Computed values

Task: estimate the HSE06@PBE result for monoclinic InAl2AsSb2 [Cm].
Answer: calculated energy gap 1.22 eV

Task: estimate the r2SCAN+D3(BJ) result for Bi2S3 [R-3m] (+0.75% biaxial strain in the (0001) plane) (remark: without LO-TO splitting).
Answer: highest phonon wavenumber at q = 0 (without LO–TO splitting) 266 cm-1